Q: What does SCAN+rVV10 give for Sr<sub>3</sub>MgSe<sub>4</sub> [P4/mmm] (remark: doubtful: the result may have an error that comes from the set-up or the analysis)?
A: The m<sub>e</sub>* is 0.30 m₀.

Q: What does HSE06 give for Ag2AlGaO4 [R-3m] (2 + 2 superlattice)?
A: The m<sub>e</sub>* is 0.48 m₀.

Q: What does r²SCAN give for BaSrGaNbO<sub>6</sub> [R-3m] (2 + 2 superlattice) (remark: doubtful)?
A: The m<sub>e</sub>* is 1.46 m₀.

Task: estimate the LAK result for indium orthoniobate [Cmcm].
Answer: m<sub>e</sub>* 0.74 m₀

Q: What does WC give for Hf2Au2InGa [R3m] (1 + 1 superlattice)?
A: The m<sub>e</sub>* is 0.32 m₀.

Task: estimate the PBEsol result for LiBa2CuO4 [P4/mmm] (remark: doubtful: the gap is so narrow that the bands may be inverted).
Answer: m<sub>e</sub>* 1.39 m₀

Q: What does PBEsol give for K<sub>2</sub>BiSbS<sub>2</sub>Te<sub>2</sub> [Pm] (1 + 1 superlattice)?
A: The m<sub>e</sub>* is 0.18 m₀.

Task: estimate the mBJ result for ordered Na<sub>0.5</sub>Li<sub>0.5</sub>BC [P-6m2] (2 + 2 superlattice).
Answer: m<sub>e</sub>* 0.42 m₀

Q: What does LDA give for ordered InAl<sub>0.5</sub>Ga<sub>0.5</sub>Se<sub>3</sub> [R3m] (1 + 1 superlattice)?
A: The m<sub>e</sub>* is 0.10 m₀.

Task: estimate the HSE06 result for FrKAg<sub>2</sub>Te<sub>2</sub> [P-3m1].
Answer: m<sub>e</sub>* 0.13 m₀

Task: estimate the HSE06 result for B<sub>2</sub>SbP [Pmc2<sub>1</sub>].
Answer: m<sub>e</sub>* 0.27 m₀

Task: estimate the PBEsol result for TiGeO<sub>4</sub> [P2<sub>1</sub>] (4 + 4 superlattice).
Answer: m<sub>e</sub>* 1.02 m₀

Task: estimate the r²SCAN result for ordered LuTa<sub>0.5</sub>Nb<sub>0.5</sub>O<sub>4</sub> [C2] (1 + 1 superlattice).
Answer: m<sub>e</sub>* 3.10 m₀

Q: What does PBEsol give for ordered In<sub>0.75</sub>Ga<sub>0.25</sub>Te<sub>0.25</sub>Se<sub>0.25</sub>S<sub>0.5</sub> [Pm] (1 + 1 superlattice) (remark: doubtful)?
A: The m<sub>e</sub>* is 0.33 m₀.

Task: estimate the LAK result for ScGaNb<sub>2</sub>O<sub>8</sub> [P2] (1 + 1 superlattice).
Answer: m<sub>e</sub>* 1.75 m₀

Task: estimate the SG4 result for Cs2PdBiSb [Amm2] (1 + 1 superlattice).
Answer: m<sub>e</sub>* 0.25 m₀

Task: estimate the vdW-DF3-opt1 result for In2SeS [P2/m] (1 + 1 superlattice) (remark: doubtful: it relaxed to a cell whose proportions differ from the given one's by over 8%).
Answer: m<sub>e</sub>* 0.20 m₀

Task: estimate the r2SCAN+D4 result for Na2Cu2BrClI2 [P3m1] (2 + 2 superlattice).
Answer: m<sub>e</sub>* 0.29 m₀

Task: estimate the GLLB-SC result for ordered Si<sub>0.5</sub>Ge<sub>0.5</sub>SeS [P2<sub>1</sub>] (2 + 2 superlattice).
Answer: m<sub>e</sub>* 1.14 m₀

Q: What does PBEsol give for MgAsP [I2<sub>1</sub>2<sub>1</sub>2<sub>1</sub>] (1 + 1 superlattice)?
A: The m<sub>e</sub>* is 0.17 m₀.

Task: estimate the optB88-vdW result for Lu<sub>2</sub>H<sub>2</sub>ClI<sub>3</sub> [P3m1] (remark: doubtful).
Answer: m<sub>e</sub>* 0.80 m₀

When SnO2 (P42/mnm) is measured, the electron mass is 0.3 m_e (density-of-states).
Q: What does SCAN give for rutile tin(IV) oxide [P4<sub>2</sub>/mnm]?
A: The m<sub>e</sub>* is 0.21 m₀.

Task: estimate the r²SCAN result for Ba<sub>2</sub>SrMgSe<sub>2</sub>S<sub>2</sub> [P2/m] (2 + 2 superlattice).
Answer: m<sub>e</sub>* 0.45 m₀

Q: What does HSE06 give for Cs<sub>2</sub>BiSbS<sub>4</sub> [R3m] (1 + 1 superlattice)?
A: The m<sub>e</sub>* is 0.26 m₀.